Relaxed structures from a DFT study of Mg on Al's site at the Al core of the 90° Shockley partial in AlAs (F-43m)

They can include metastable forms and reference structures, such as a clean host or a free molecule. Learned potentials proposed many of the starting structures, and made any amorphous part.

The defect in the dipole's cell (Al287As288Mg, charge +1), relaxed in r2SCAN:
576
Lattice="19.6482 -19.728 0.0167 22.0094 19.728 -0.0284 0 0 16.0645" pbc="T T T"
As 10.99 -10.277 0.021
As 17.979 -10.267 0.007
Al 20.304 -9.453 0.005
As 20.335 -6.988 0.011
As 27.226 -7.001 0.008
Al 8.599 -6.162 0.011
Al 22.656 -6.167 0.007
Al 29.534 -6.21 0.029
As 36.28 -3.786 -0.007
As 8.507 -3.713 0.01
As 22.781 -3.701 0.007
As 29.599 -3.743 0.023
Al 3.828 -2.865 0.002
Al 18.178 -2.867 -0.003
Al 25.105 -2.867 -0.002
Al 7.981 0.412 0.017
As 35.486 2.835 0.004
As 21.188 2.875 0.002
As 14.427 3.065 0.015
Al 23.522 3.712 -0.002
Al 16.709 3.793 0.031
As 30.654 6.109 0.039
As 16.769 6.229 0.025
As 23.633 6.169 0.003
Al 12.167 7.023 0.008
Al 19.066 7.021 0.013
Al 25.964 6.981 0.006
Al 32.993 6.963 0.002
As 25.995 9.443 0
As 12.158 9.455 0.006
As 19.075 9.47 0.013
Al 14.462 10.24 0.041
Al 21.375 10.293 0.001
Al 28.322 10.261 0.01
As 28.289 12.724 -0.008
As 21.33 12.753 -0.008
Al 16.723 13.496 0.001
Al 23.637 13.574 -0.013
Al 30.637 3.629 0.1
As 14.431 12.683 0.082
Al 31.917 -3.014 0.233
Al 13.954 0.694 0.35
As 32.476 -0.606 0.744
Al 11.638 0.611 1.511
As 34.781 -0.61 1.745
As 12.268 -3.621 1.899
As 28.84 -0.473 1.947
Al 24.349 0.426 1.937
Al 39.351 0.437 1.943
As 22.033 19.314 1.933
As 16.999 -16.839 2
Al 19.316 -16.015 1.998
As 19.188 -13.557 2.006
As 26.076 -13.526 1.987
Al 14.485 -12.758 2.014
Al 21.502 -12.742 2.002
As 14.474 -10.274 2.008
As 21.456 -10.281 2.009
As 28.336 -10.26 2.008
Al 23.765 -9.462 2.006
Al 30.649 -9.505 2.024
Al 9.827 -9.416 2.033
Al 16.811 -9.441 2.014
As 30.639 -7.073 2.025
As 16.842 -6.966 2.018
As 23.786 -7.001 2.012
As 9.838 -6.926 2.018
Al 19.183 -6.157 2.016
Al 26.092 -6.186 2.012
Al 12.192 -6.095 1.97
As 5.033 -3.68 2.019
As 19.305 -3.689 2.019
As 26.186 -3.722 2.007
Al 35.148 -3.041 2.018
Al 21.652 -2.864 2.008
Al 28.492 -2.932 2.021
Al 7.357 -2.802 2.039
Al 14.688 -2.825 2.003
As 21.988 -0.41 1.988
Al 4.649 0.418 2.024
Al 17.535 0.421 2.049
As 4.244 2.865 1.985
As 17.778 2.878 2.027
As 24.689 2.874 1.997
As 10.987 2.956 1.968
Al 34.207 3.584 2.017
Al 20.08 3.712 2.022
Al 27.058 3.677 2.005
Al 6.504 3.756 1.952
Al 13.247 3.824 2.007
As 27.14 6.145 2.01
As 34.156 6.079 2
As 20.185 6.17 2.019
As 13.305 6.256 2.025
Al 8.716 7.031 1.973
Al 15.612 7.01 2.032
Al 22.493 7.002 2.015
Al 29.487 6.953 2.05
As 29.513 9.437 2.019
As 15.617 9.45 2.042
As 22.524 9.463 2.01
Al 17.914 10.266 2.022
Al 24.841 10.287 2.008
As 17.871 12.719 2.019
As 24.809 12.751 1.998
Al 20.161 13.556 2.001
Al 27.13 13.584 2.001
As 20.044 16.016 1.982
Al 22.333 16.855 1.973
Al 32.931 -6.295 2.131
As 7.012 -0.351 2.122
As 15.264 -0.424 2.088
As 31.77 2.78 2.155
As 32.887 -3.86 2.271
Al 31.073 0.413 2.478
As 11.851 -0.415 3.757
Al 11.196 -2.779 3.948
As 38.136 -0.416 3.898
Al 27.686 0.415 3.901
Al 35.753 0.421 3.878
As 20.454 -16.852 4.011
Al 22.755 -16.025 4.011
As 15.688 -13.56 4.018
As 22.638 -13.569 4.016
Al 18.017 -12.736 4.015
Al 24.935 -12.745 4.012
As 10.994 -10.288 4.032
As 17.98 -10.271 4.019
As 24.886 -10.294 4.019
Al 20.305 -9.456 4.019
Al 27.184 -9.486 4.018
Al 13.319 -9.415 4.019
As 20.333 -6.991 4.022
As 27.179 -7.047 4.023
As 13.338 -6.929 4.008
Al 29.493 -6.331 4.031
Al 22.654 -6.171 4.02
Al 15.691 -6.124 4.035
Al 8.682 -6.021 4.025
As 29.483 -3.912 4.014
As 36.285 -3.764 4.047
As 22.769 -3.707 4.017
As 8.713 -3.502 4.021
Al 3.79 -2.879 4.011
Al 18.174 -2.851 4.036
Al 25.089 -2.881 4.012
As 3.437 -0.428 3.978
As 25.378 -0.424 3.982
Al 1.125 0.422 3.974
Al 20.903 0.422 4.04
As 28.21 2.836 4.035
As 14.341 2.872 3.986
As 21.211 2.874 4.024
As 35.468 2.862 4.003
As 7.573 3.017 3.985
Al 16.634 3.701 4.024
Al 23.54 3.71 4.011
Al 37.814 3.705 3.977
Al 9.863 3.813 3.97
As 16.729 6.157 4.032
As 23.652 6.173 4.016
As 9.861 6.253 3.974
Al 12.157 7.035 4.023
Al 19.031 6.98 4.024
Al 25.981 6.998 4.016
Al 32.995 6.951 4.016
As 19.056 9.435 4.024
As 12.15 9.47 4.028
As 26.023 9.469 4.012
Al 21.357 10.271 4.017
Al 28.355 10.311 4.018
As 21.314 12.731 4.008
As 28.36 12.798 4.002
Al 16.722 13.507 4.034
Al 23.62 13.556 4.001
As 23.495 16.013 3.984
Al 18.883 16.856 3.979
As 15.792 -3.653 4.053
As 18.558 -0.407 4.099
Al 14.118 0.402 4.087
As 30.65 6.103 4.081
Al 14.465 10.222 4.056
As 14.447 12.656 4.096
Al 8.057 0.615 4.201
Al 30.623 3.623 4.15
Al 31.694 -3.038 4.273
As 31.177 -0.62 4.807
Al 10.361 0.619 5.355
As 28.863 -0.618 5.783
As 34.814 -0.475 5.918
Al 39.307 0.425 5.926
As 10.985 2.944 5.939
As 16.972 -16.848 6.019
Al 19.296 -16.023 6.023
As 19.176 -13.563 6.029
As 26.07 -13.528 6.036
Al 14.522 -12.722 6.031
Al 21.492 -12.747 6.03
As 21.446 -10.286 6.032
As 28.336 -10.263 6.026
As 14.493 -10.25 6.028
Al 23.755 -9.471 6.032
Al 30.644 -9.488 6.05
Al 9.829 -9.418 6.036
Al 16.827 -9.436 6.031
As 16.858 -6.97 6.035
As 23.769 -7.013 6.034
As 9.839 -6.927 6.028
Al 19.195 -6.16 6.035
Al 26.077 -6.216 6.035
Al 12.183 -6.075 6.03
As 26.145 -3.762 6.029
As 5.003 -3.712 6.009
As 19.32 -3.698 6.039
As 12.241 -3.588 6.04
Al 28.455 -3.037 6.011
Al 21.663 -2.87 6.033
Al 35.125 -2.939 6.036
Al 7.314 -2.822 6
As 6.742 -0.422 6.009
As 22.01 -0.419 6.046
Al 4.474 0.409 6.018
Al 24.335 0.437 6.015
As 4.225 2.87 6.009
As 17.75 2.868 6.035
As 24.676 2.883 6.028
Al 13.266 3.74 5.987
Al 20.065 3.698 6.027
Al 27.031 3.7 6.022
Al 34.286 3.695 6.047
Al 6.493 3.752 6.016
As 13.295 6.19 6.012
As 20.174 6.158 6.03
As 27.133 6.162 6.03
As 34.205 6.157 6.022
Al 8.714 7.023 5.989
Al 15.596 6.983 6.038
Al 22.487 6.989 6.023
As 22.518 9.45 6.022
As 29.511 9.453 6.032
Al 17.908 10.244 6.032
Al 24.835 10.272 6.018
As 17.874 12.694 6.03
As 24.797 12.733 6.007
Al 20.156 13.554 6.013
Al 27.116 13.56 6.001
As 20.034 16.017 5.992
Al 22.322 16.855 5.987
As 22.007 19.315 5.953
As 30.637 -7.051 6.058
Al 32.939 -6.289 6.115
Al 14.644 -2.794 6.078
Al 17.364 0.425 6.1
Al 29.476 6.976 6.064
As 15.609 9.428 6.059
As 32.906 -3.849 6.199
As 14.984 -0.348 6.237
As 31.951 2.835 6.172
Al 32.598 0.457 6.485
As 10.2 -0.412 7.617
Al 10.822 -2.784 7.934
Al 27.929 0.419 7.92
Al 35.969 0.399 7.883
Al 9.884 3.786 7.937
As 20.456 -16.854 8.034
Al 22.761 -16.029 8.04
As 15.689 -13.556 8.042
As 22.647 -13.568 8.04
Al 18.016 -12.733 8.041
Al 24.944 -12.728 8.047
As 10.991 -10.277 8.048
As 17.979 -10.268 8.043
As 24.906 -10.273 8.043
Al 20.304 -9.452 8.042
Al 27.209 -9.459 8.039
Al 13.32 -9.421 8.04
As 20.334 -6.987 8.047
As 27.225 -7.003 8.043
As 13.349 -6.939 8.032
Al 22.656 -6.167 8.044
Al 8.605 -6.148 8.034
Al 15.701 -6.142 8.047
As 36.277 -3.79 8.025
As 8.514 -3.693 8.016
As 22.781 -3.701 8.043
Al 3.799 -2.878 8.018
Al 25.104 -2.867 8.033
As 25.543 -0.42 7.963
As 38.275 -0.43 7.968
Al 1.106 0.415 8.024
Al 7.915 0.378 7.969
Al 20.87 0.423 8.039
As 35.485 2.833 8.039
As 7.648 2.855 7.98
As 21.19 2.872 8.04
As 28.243 2.857 8.008
As 14.4 3.003 8.019
Al 23.522 3.711 8.034
Al 37.812 3.71 8.014
Al 16.684 3.76 8.037
As 9.857 6.225 7.986
As 16.751 6.201 8.046
As 23.634 6.168 8.036
Al 12.159 7.006 8.01
Al 19.05 7.004 8.038
Al 25.965 6.981 8.038
Al 32.994 6.963 8.032
As 12.154 9.441 8.025
As 25.997 9.444 8.031
As 19.064 9.455 8.042
Al 21.365 10.281 8.029
Al 28.325 10.265 8.04
As 21.317 12.74 8.022
As 28.294 12.729 8.016
Al 16.719 13.491 8.031
Al 23.624 13.56 8.013
As 23.5 16.02 7.995
Al 18.885 16.833 8.006
Al 29.532 -6.21 8.06
As 15.816 -3.677 8.06
As 29.598 -3.743 8.054
Al 18.186 -2.871 8.055
As 3.441 -0.427 8.062
As 18.536 -0.423 8.069
Al 30.639 3.629 8.131
As 30.655 6.109 8.069
Al 14.456 10.232 8.064
As 14.428 12.677 8.11
Al 31.917 -3.014 8.265
Al 13.89 0.621 8.3
As 32.478 -0.606 8.774
Al 11.532 0.618 9.379
As 34.781 -0.612 9.779
As 12.189 -3.522 9.949
As 11.001 2.98 9.93
As 16.995 -16.841 10.04
Al 19.312 -16.016 10.043
As 19.186 -13.558 10.046
As 26.099 -13.579 10.038
Al 21.499 -12.742 10.046
As 14.474 -10.276 10.049
As 21.456 -10.282 10.046
As 28.342 -10.285 10.041
Al 23.765 -9.46 10.05
Al 30.651 -9.513 10.047
As 23.787 -7 10.048
As 9.833 -6.931 10.041
Al 26.094 -6.188 10.047
Al 12.166 -6.034 10.007
As 4.996 -3.705 10.033
As 26.189 -3.725 10.04
Al 7.317 -2.866 10.037
Al 21.658 -2.866 10.049
As 28.843 -0.474 9.978
As 21.998 -0.414 10.038
Al 4.631 0.411 10.047
Al 24.356 0.425 9.978
Al 39.338 0.434 9.995
As 4.28 2.862 10.024
As 24.689 2.873 10.032
Al 6.573 3.69 10.007
Al 20.066 3.707 10.05
Al 27.059 3.676 10.038
Al 13.244 3.858 9.967
As 27.14 6.143 10.042
As 34.155 6.079 10.032
As 20.175 6.164 10.047
As 13.303 6.278 10.039
Al 8.731 7.001 10.008
Al 15.614 7.017 10.048
Al 22.486 6.995 10.043
As 29.512 9.434 10.049
As 22.515 9.456 10.04
Al 24.832 10.276 10.036
As 17.869 12.718 10.05
As 24.795 12.738 10.025
Al 20.16 13.553 10.033
Al 27.114 13.561 10.022
As 20.041 16.012 10.015
Al 22.329 16.85 10.007
As 22.013 19.307 10.008
Al 14.483 -12.761 10.05
Al 9.828 -9.42 10.057
Al 16.812 -9.447 10.053
As 30.639 -7.08 10.053
As 16.846 -6.974 10.063
Al 19.187 -6.163 10.057
As 19.313 -3.696 10.068
Al 35.148 -3.044 10.05
Al 28.495 -2.933 10.054
Al 14.638 -2.84 10.056
As 6.998 -0.414 10.081
As 15.158 -0.417 10.133
Al 17.483 0.426 10.101
As 17.752 2.878 10.054
Al 34.206 3.584 10.05
Al 29.487 6.951 10.08
As 15.616 9.455 10.069
Al 17.914 10.267 10.05
Al 32.93 -6.299 10.16
As 31.769 2.78 10.187
As 32.887 -3.863 10.302
Al 31.076 0.413 10.509
As 10.821 -0.293 11.655
Al 10.935 -2.744 11.95
As 38.126 -0.419 11.944
Al 27.693 0.414 11.934
Al 35.746 0.42 11.915
As 20.477 -16.852 12.046
Al 22.783 -16.033 12.046
As 22.651 -13.577 12.05
Al 24.953 -12.764 12.046
Al 27.193 -9.498 12.049
Al 13.309 -9.401 12.046
As 13.321 -6.904 12.03
As 29.485 -3.917 12.045
As 8.589 -3.633 12.037
Al 3.8 -2.887 12.044
Al 25.096 -2.882 12.045
As 3.489 -0.432 12.035
As 25.389 -0.426 12.016
Al 1.159 0.423 12.022
Al 8.3 0.456 11.987
As 7.727 2.871 12.014
As 35.464 2.861 12.038
As 14.308 3.02 12.024
Al 16.65 3.746 12.049
Al 23.532 3.705 12.042
Al 37.809 3.703 12.013
Al 9.973 3.776 12.005
As 9.886 6.22 12.012
As 23.641 6.166 12.047
Al 25.971 6.985 12.048
Al 32.994 6.952 12.047
As 26.006 9.452 12.043
Al 21.361 10.276 12.049
As 21.317 12.735 12.04
As 28.318 12.755 12.031
Al 23.623 13.557 12.033
As 23.503 16.016 12.017
Al 18.885 16.856 12.014
As 15.685 -13.564 12.052
Al 18.014 -12.74 12.051
As 10.989 -10.286 12.062
As 17.981 -10.276 12.054
As 24.896 -10.309 12.051
Al 20.305 -9.46 12.053
As 27.183 -7.058 12.055
As 20.339 -6.997 12.056
Al 29.496 -6.337 12.062
Al 22.657 -6.171 12.054
Al 8.636 -6.111 12.051
Al 15.682 -6.126 12.068
As 36.286 -3.763 12.08
As 15.772 -3.651 12.089
As 22.778 -3.709 12.052
Al 18.162 -2.858 12.072
As 18.522 -0.407 12.134
Al 20.887 0.423 12.073
Al 14.166 0.612 12.069
As 28.212 2.836 12.068
As 21.197 2.873 12.054
As 30.649 6.103 12.113
As 16.731 6.193 12.061
Al 12.167 7.047 12.051
Al 19.04 6.993 12.054
As 19.06 9.446 12.055
As 12.153 9.478 12.056
Al 14.469 10.226 12.086
Al 28.335 10.28 12.05
As 14.448 12.659 12.127
Al 16.724 13.509 12.067
Al 30.624 3.623 12.182
Al 31.696 -3.041 12.305
As 31.18 -0.622 12.838
As 28.867 -0.62 13.815
As 16.978 -16.848 14.048
Al 19.304 -16.025 14.05
As 26.106 -13.577 14.047
As 14.49 -10.249 14.048
Al 12.153 -6.047 14.04
As 12.146 -3.536 14.019
Al 28.459 -3.04 14.043
Al 7.334 -2.855 14.047
As 34.808 -0.477 13.953
As 7.037 -0.397 13.969
Al 4.668 0.412 14.001
Al 24.338 0.437 14.042
Al 39.318 0.426 13.958
As 4.29 2.861 14.026
As 11.046 2.999 14.035
Al 6.581 3.69 14.028
Al 8.739 7.006 14.025
As 24.8 12.739 14.042
Al 20.167 13.565 14.047
Al 27.121 13.562 14.041
As 20.046 16.026 14.026
Al 22.337 16.86 14.023
As 22.026 19.318 13.987
As 19.178 -13.566 14.059
Al 21.494 -12.75 14.056
Al 14.518 -12.721 14.059
As 21.449 -10.29 14.062
As 28.346 -10.277 14.058
Al 23.757 -9.47 14.055
Al 30.65 -9.491 14.086
Al 9.826 -9.428 14.073
Al 16.825 -9.439 14.06
As 30.639 -7.054 14.092
As 16.859 -6.974 14.06
As 23.773 -7.014 14.063
As 9.825 -6.941 14.063
Al 32.941 -6.29 14.148
Al 19.196 -6.165 14.062
Al 26.08 -6.217 14.063
As 26.15 -3.764 14.061
As 5.012 -3.702 14.052
As 19.324 -3.704 14.062
Al 21.666 -2.872 14.061
Al 35.125 -2.94 14.069
Al 14.567 -2.811 14.082
As 22.013 -0.422 14.065
Mg 11.483 0.489 14.056
Al 17.316 0.462 14.106
As 17.729 2.893 14.067
As 24.673 2.882 14.057
Al 20.061 3.703 14.058
Al 27.029 3.698 14.054
Al 34.283 3.696 14.08
Al 13.272 3.859 14.087
As 20.172 6.164 14.063
As 27.129 6.159 14.062
As 34.202 6.159 14.054
As 13.324 6.281 14.058
Al 15.628 7.026 14.082
Al 22.487 6.991 14.055
Al 29.474 6.971 14.098
As 29.505 9.446 14.066
As 15.624 9.462 14.095
As 22.518 9.454 14.056
Al 17.924 10.263 14.066
Al 24.836 10.274 14.052
As 17.884 12.709 14.063
As 32.906 -3.851 14.232
As 14.811 -0.322 14.226
As 31.948 2.835 14.205
Al 32.594 0.457 14.519
Al 35.968 0.401 15.912
Al 22.777 -16.034 16.048
Al 24.95 -12.728 16.041
As 13.346 -6.942 16.028
As 15.806 -3.668 16.045
Al 10.831 -2.855 16.05
As 10.219 -0.511 16.001
As 3.55 -0.406 16.038
As 18.521 -0.418 16.05
As 25.542 -0.42 15.991
As 38.274 -0.429 15.993
Al 1.177 0.42 16.025
Al 20.864 0.427 16.043
Al 27.929 0.419 15.951
As 7.68 2.877 16.049
As 28.241 2.856 16.04
Al 37.814 3.711 16.041
Al 9.928 3.799 16.024
As 9.867 6.237 16.043
As 23.524 16.035 16.034
Al 18.889 16.836 16.037
As 20.473 -16.855 16.051
As 15.688 -13.555 16.069
As 22.655 -13.572 16.057
Al 18.017 -12.733 16.069
As 24.908 -10.273 16.058
Al 27.211 -9.456 16.062
Al 13.319 -9.423 16.057
Al 15.696 -6.137 16.06
